AlBAs2 (space group R3m), +3% strain applied along the [0001] axis by PW91 => softest optical mode frequency at q = 0 (negative if unstable) 93.74 cm^-1
Ag3IBr2 (space group P-3m1) by r2SCAN => elastic stiffness c13 36.65 GPa, elastic stiffness c33 52.57 GPa, elastic stiffness c44 12.52 GPa
AuCu2Ag (space group P3m1), biaxial ε∥ = -1.2%, (10-10) plane by PBEsol => atomic volume 14.2 A^3/atom
NbVO4 (space group Cmmm) by r2SCAN => average DOS within approximately ±0.2 eV of the Fermi level 0.404 states/eV per atom, spin polarization ratio near the Fermi energy 82.19 %, maximum spin magnetic moment on a single atom 1.635 μ_B